Computed values

## NbRhGe (space group #216), +1% [110] uniaxial strain
DFT (PBEsol) results
energy relative to the unstrained structure: 1.043 meV atom⁻¹
uniaxial stress σ (positive in tension): 2.116 GPa

## wurtzite BeO, uniaxially strained by +3.6% along [1-100], zero transverse strain
DFT (r2SCAN) results
energy relative to the unstrained structure: 11.44 meV atom⁻¹
uniaxial stress σ (positive in tension): 15.03 GPa